double perovskite LiLa2RuO6(010) surface, t_film = 5.8 Å by GGA-PBE (remark: not the ground state) => mean NN distance 1.994 Å, distance between the top and bottom atomic planes of the slab 4.949 Å, shortest nearest-neighbor distance 1.862 Å
CdNiO2 [P3m1], (11-20) surface, 8.1 Å film by LDA => mean NN distance 1.912 Å, distance between the top and bottom atomic planes of the slab 7.080 Å, shortest nearest-neighbor distance 1.785 Å
ordered Ga0.5Al0.5P(010) surface [Pmc21, No. 26], t_film = 6.7 Å by GGA-PBE => mean NN distance 2.317 Å, distance between the top and bottom atomic planes of the slab 4.896 Å, shortest nearest-neighbor distance 2.272 Å
ordered Mg0.25Zn0.75S(11-20) surface [P3m1, No. 156], t_film = 5.7 Å by GGA-PBEsol => mean NN distance 2.283 Å, distance between the top and bottom atomic planes of the slab 4.261 Å, shortest nearest-neighbor distance 2.233 Å
TiSi3C4(11-20) surface [P3m1, No. 156], t_film = 4.7 Å by GGA-PBEsol => mean NN distance 1.841 Å, distance between the top and bottom atomic planes of the slab 3.483 Å, shortest nearest-neighbor distance 1.781 Å
SrCu2Ge2(100) surface [I4/mmm, No. 139], t_film = 4.2 Å by GGA-PBEsol => mean NN distance 2.527 Å, distance between the top and bottom atomic planes of the slab 2.380 Å, shortest nearest-neighbor distance 2.407 Å
alpha-nickel sulphide(10-10) surface, t_film = 11.8 Å by GGA-PBEsol => mean NN distance 2.303 Å, distance between the top and bottom atomic planes of the slab 10.66 Å, shortest nearest-neighbor distance 2.285 Å
ordered GaP0.25As0.5Sb0.25(010) surface [Cm, No. 8], t_film = 10.3 Å by GGA-PBE => mean NN distance 2.448 Å, distance between the top and bottom atomic planes of the slab 9.167 Å, shortest nearest-neighbor distance 2.345 Å
HfTiTaN3(11-20) surface [P3m1, No. 156], t_film = 6.1 Å by LDA => mean NN distance 2.033 Å, distance between the top and bottom atomic planes of the slab 4.644 Å, shortest nearest-neighbor distance 1.940 Å
tetragonal SiS2 [I-42d], (110) surface, 11.4 Å film by GGA-PBE => mean NN distance 2.108 Å, distance between the top and bottom atomic planes of the slab 11.89 Å, shortest nearest-neighbor distance 1.955 Å
LiNiCdIn(110) surface [F-43m, No. 216], t_film = 6.8 Å by GGA-PBE => mean NN distance 2.718 Å, distance between the top and bottom atomic planes of the slab 5.205 Å, shortest nearest-neighbor distance 2.628 Å
Sn2CGe [P3m1], (11-20) surface, 5.9 Å film by GGA-PBE => mean NN distance 2.198 Å, distance between the top and bottom atomic planes of the slab 5.083 Å, shortest nearest-neighbor distance 1.470 Å
Mg2Zn(001) surface [C2/c, No. 15], t_film = 5.0 Å by GGA-PBE => mean NN distance 2.938 Å, distance between the top and bottom atomic planes of the slab 2.651 Å, shortest nearest-neighbor distance 2.900 Å
PdZnAl(110) surface [F-43m, No. 216], t_film = 6.2 Å by GGA-PBEsol => mean NN distance 2.480 Å, distance between the top and bottom atomic planes of the slab 4.269 Å, shortest nearest-neighbor distance 2.451 Å
W2MoS4Se2 [Cm, No. 8], atomically thin sheet, thickness of 2 layers by PBE+D3(BJ) => mean NN distance 2.432 Å, thickness excluding van der Waals radii 9.475 Å, average layer spacing d_avg 6.164 Å
TiVO4 [Cmmm], (010) surface, 9.9 Å film by GGA-PBE => mean NN distance 1.891 Å, distance between the top and bottom atomic planes of the slab 8.945 Å, shortest nearest-neighbor distance 1.794 Å